{"compound": "amorphous In-Ga-O with In:Ga = 2:1", "system": "O atom (bonded to 4 In; 3.54 Å from the defect) at interstitial H (charge -1; as H on metal; nearest metals In at 1.8 Å, In at 2.0 Å, In at 2.1 Å, Ga at 3.2 Å and In at 3.5 Å)", "method": "r²SCAN", "remark": "not checked against measurements; a learned potential made the glass; usually not the lowest form at this charge; without the cell's charged background, about 0.2 eV higher per unit of positive charge; with the core hole its sign may differ", "O 1s binding energy shift in the initial-state approximation, relative to the O mean in the pristine film [eV]": -0.08, "initial-state oxygen 1s core-electron binding energy minus that of the same atom without the defect [eV]": -0.04}